Simulation summary

According to rev-vdW-DF2, the reaction HI* + F* → HF* + I* on Ru(0001) (remark: not checked against measurements) has a reaction energy at infinite separation of the adsorbed species of -1.63 eV.

At the r²SCAN+rVV10//rev-vdW-DF2 level, the surface reaction SiF4_ads → SiF3_ads + F_ads on single-crystal Mo(110) (remark: not checked against measurements) shows a reaction energy at infinite separation of the adsorbed species of -1.08 eV.